Computed values

r2SCAN run on sigma-5 (210)[001] symmetric tilt grain boundary in fcc Ag with C impurity, solute concentration at the boundary of 1 atom/0.75 nm² (remark: this method missed its lab check) finished: minimum segregation energy over all sites, relative to an interstitial site in bulk Ag (negative if bound) = -0.34 eV